V3Cr3BP2 [P-62m], no spin by r²SCAN -> volume per atom 11.1 Å³ per atom
GdPt3Si [P4mm] by r²SCAN -> volume per atom 17.9 Å³ per atom
GeHf2Sb3 [P-4m2] by r²SCAN -> volume per atom 22.3 Å³ per atom
BiHfNSr [P4/nmm] by HSE -> volume per atom 26.1 Å³ per atom